Simulation summary

formula, symmetry, method, result
LaZrCu2, "P4/mmm, tetragonal", r2SCAN, reflectance (450 nm) 42 %; reflectance (550 nm) 50 %; reflectance (633 nm) 53 %; reflectance (650 nm) 53 %
C10H10O4, P21/c, r²SCAN+rVV10, electron density of states mass 3.3 m_e; effective density of conduction states at 300 K 1.5e+20 per cm³; distance to the next conduction band 0.06 eV; hole mass 5.9 m_e; hole density of states mass 6.3 m_e; effective density of valence states at 300 K 4e+20 per cm³
Mn3Se2S4, "P3m1, trigonal", r²SCAN+rVV10, states at the Fermi level 0.16 per eV per atom
MgPd3Au2, "P-62m, hexagonal", r2SCAN, formation energy -0.36 eV/atom
Zr2OsPdSb2, I-42d, r2SCAN, nearest neighbours (Os–Sb) 2.72 Å; nearest neighbours (Zr–Os) 2.74 Å; nearest neighbours (Zr–Pd) 2.76 Å
NbRh2Al3, "P4/mmm, tetragonal", r2SCAN, bulk modulus 187 GPa
Sr2CeThAs4, "P2/m, monoclinic", r²SCAN+rVV10 shifted to the HSE06 gap, refractive index at 589 nm (along a) 3.18; refractive index at 589 nm (along b) 3.26; refractive index at 589 nm (perpendicular to the ab plane) 3.17
MgPdAgGa, "F-43m, cubic", r2SCAN, states at the Fermi level per eV per atom of its element (Pd 4d) 0.21; states at the Fermi level per eV per atom of its element (Ag 4d) 0.054; states at the Fermi level per eV per atom of its element (Ga 4s) 0.092; states at the Fermi level per eV per atom of its element (Ga 4p) 0.54